| Crystal | Space group | Functional | Result |
|---|---|---|---|
| AgPSe3 | P21/c, No. 14 | r2SCAN+rVV10 | maximum ρλ over the transport axes 466 ×10⁻¹⁶ Ω m² |
| Cu4LaSb3 | P4/mmm, No. 123 | r²SCAN | density of states at the Fermi level 0.19 per eV per atom |
| Y3Pd5 | Cmcm | r²SCAN | mean atomic volume 19.6 Å^3/atom |
| PtSnTb | Pnma, No. 62 | r²SCAN | ε_2 at 0.5 eV excluding the intraband (Drude) term 34; ε_2 at 0.75 eV excluding the intraband (Drude) term 24; ε_2 at 1 eV excluding the intraband (Drude) term 23; ε_2 at 1.25 eV excluding the intraband (Drude) term 22; ε_2 at 1.5 eV excluding the intraband (Drude) term 17; ε_2 at 2 eV excluding the intraband (Drude) term 13 |
| orthorhombic lead manganese tungstate | Pnma, No. 62 | r2SCAN+U | n(Pb 6s) per atom summed over filled states 1.8; VBM-referenced center of mass of the occupied Pb 6s partial DOS -6.31 eV; n(Pb 6p) per atom summed over filled states 0.9; VBM-referenced center of mass of the occupied Pb 6p partial DOS -3.76 eV; n(Mn 3d) per atom summed over filled states 5.1; VBM-referenced center of mass of the occupied Mn 3d partial DOS -2.37 eV |
| Ni8SbSi2 | C2/m, No. 12 | r²SCAN | n(Ni 3d) per atom summed over filled states 8.9; barycentre of the filled part of the Ni 3d band referenced to the Fermi energy -1.95 eV; n(Si 3p) per atom summed over filled states 3.2; barycentre of the filled part of the Si 3p band referenced to the Fermi energy -4.58 eV; n(Sb 5s) per atom summed over filled states 1.6; barycentre of the filled part of the Sb 5s band referenced to the Fermi energy -11.01 eV |
| Y4PtIn12 | Im-3m | r²SCAN | ε_2 at 0.5 eV excluding the intraband (Drude) term 116; ε_2 at 0.75 eV excluding the intraband (Drude) term 62; ε_2 at 1 eV excluding the intraband (Drude) term 63; ε_2 at 1.25 eV excluding the intraband (Drude) term 43; ε_2 at 1.5 eV excluding the intraband (Drude) term 29; ε_2 at 2 eV excluding the intraband (Drude) term 29 |
| Ta2Te6W | C2/m, No. 12 | r2SCAN+rVV10 | free-carrier plasma frequency 1.44 eV; rms Fermi velocity ⟨v_F²⟩^(1/2) 2.82 ×10⁵ m/s; resistivity–mean free path product (ρλ) 71.9 ×10⁻¹⁶ Ω m²; ω_p,min 0.89 eV; largest principal plasma frequency 2.03 eV; product of bulk resistivity and mean free path (ρ_0λ) along the optimal axis 39.6 ×10⁻¹⁶ Ω m² |